Computed values

Within transition-state theory on rev-vdW-DF2//r²SCAN+rVV10, the reaction MoCl5 → MoCl4* + Cl* at a full inhibitor layer of 1-octanethiol (bound by OctSH → C8H17S* + ½ H2; 5.9 per nm²) on bare molybdenum(110) (in-plane cell area 1.54 nm², pressure of the gas 10 Pa) (remark: not checked against measurements; from a constrained structure, not a true saddle; the adsorbed precursor is ionized, so this holds only at about one per cell; the final products' energy is unknown; the top may be a constrained point on the way into the layer; with estimated vibrations) is found to have a log10 of the net rate per site in s⁻¹, ignoring competing reactions (250 °C) of -28.6, a log10 of the net rate per site in s⁻¹, ignoring competing reactions (400 °C) of -22.4 and a log10 of the net rate per site in s⁻¹, ignoring competing reactions (550 °C) of -18.5.